DFT results

With HSE, we obtain for the (010) surface of HgZn2S3 (Fdd2) (11.7 Å film) an E_vac − E_VBM of 6.54 eV.
Calculations on a slab model of the (010) surface of AgOF (thickness: approx. 10 Å, indexing: ordered cell, substitution: Au for outermost Ag) with GGA-PBEsol yield an E_vac − E_VBM of 6.04 eV.
With HSEsol, we obtain for the (0 1 0) face of lithium metatitanate (C2/c) (slab thickness = 4.3 Å) an E_vac − E_VBM of 7.13 eV.
With r²SCAN, we obtain for the (0 0 1) face of PbSn2S2Se (Cmc21) (slab thickness = 8.8 Å) an E_vac − E_VBM of 4.80 eV.
Calculations on the (100) surface of Rb2CdF2Cl2 (I4/mmm) (4.6 Å film) with GGA-PBEsol yield an E_vac − E_VBM of 6.35 eV.
Calculations on a two-dimensional crystal of Bi5SbSe3Te6 (Cm) (1 ML) with SCAN+rVV10 (remark: doubtful) yield an E_vac − E_VBM of 5.58 eV.
With HSEsol, we obtain for the (1 1 0) face of Cu2CdSiS2Te2 (Fmm2) (slab thickness = 14.4 Å) an E_vac − E_VBM of 5.63 eV.
With N12, we obtain for a sheet of Ge6SnTe8 (R-3) (1 layer) an E_vac − E_VBM of 4.73 eV.
Calculations on the (1 1 0) face of NiTaO4 (I41md) (slab thickness = 9.3 Å) with r²SCAN+rVV10 yield an E_vac − E_VBM of 7.83 eV.
Calculations on a sheet of InGaSTe with GGA-PBEsol (remark: doubtful) yield an E_vac − E_VBM of 4.98 eV.
Calculations on a sheet of CaPb2Br6 with mBEEF yield an E_vac − E_VBM of 7.56 eV.
With BEEF-vdW, we obtain for the (0 1 0) face of AgZnInSe3 (Cm) (slab thickness = 6.2 Å) an E_vac − E_VBM of 5.74 eV.
With HSE, we obtain for the (0 1 0) face of RbK2I3 (Immm) (slab thickness = 10.7 Å) an E_vac − E_VBM of 6.31 eV.
With PBEsol+D3, we obtain for the (1 0 0) face of InGa2As2Sb (Imm2) (slab thickness = 6.3 Å) an E_vac − E_VBM of 4.74 eV.
With r²SCAN, we obtain for the (1 0 0) face of Pb4SnS5 (I4/m) (slab thickness = 4.6 Å) an E_vac − E_VBM of 4.49 eV.
With PBEsol+U+SOC, we obtain for a two-dimensional crystal of platinum disulfide an E_vac − E_VBM of 6.28 eV.